Simulation summary

Task: estimate the transition-state theory on HSE06-D3(BJ)//r²SCAN+rVV10 result for (ethylcyclopentadienyl)(pyrrolyl)ruthenium adsorbed on a full inhibitor layer of (dimethylamino)trimethylsilane (bound by SiMe3(NMe2) + H* → SiC3H9* + C2H7N; 2.8 per nm²) on a-SiO2 with a surface OH coverage of 4.1 per nm² (simulation cell cross-section 1.45 nm²) (remark: not checked against measurements; one patch of a glass that a learned potential made; the slab has a lower form; with estimated vibrations).
Answer: log10(k_des/s⁻¹) for molecular desorption at 150 °C 11.2 and log10(k_des/s⁻¹) for molecular desorption at 250 °C 12.5

Task: estimate the transition-state theory on r²SCAN+rVV10 result for (1-ethyl-1,4-cyclohexadiene)(ethylbenzene)ruthenium adsorbed on a full inhibitor layer of butanethiol (bound by BuSH → C4H9S* + ½ H2; 6.1 per nm²), less one molecule per cell, on bare Cu(111) (1.48 nm² cell) (remark: not checked against measurements; with estimated vibrations).
Answer: log10(k_des/s⁻¹) for molecular desorption at 150 °C 12.3